Simulation summary

copper tungsten sulfide, two-dimensional crystal, biaxial strain ε_∥ = +4% by WC → CBM depth below vacuum 4.29 eV